First-principles data

Within revTPSS, B1 cerium(III) nitride is found to have a site-resolved spin magnetic moment of Ce of 0.25 Bohr magnetons.
CePt$_{2}$ (Fd-3m, no. 227) was studied in optB88-vdW, where its site-resolved spin magnetic moment of Ce equals 0.78 Bohr magnetons.
In the lab, CeS (Fm-3m) shows an ordered moment of 0.57 μB (cubic, for Ce, 4.2 K). CeS (Fm-3m) was studied in MS2, where its site-resolved spin magnetic moment of Ce equals 1.02 Bohr magnetons.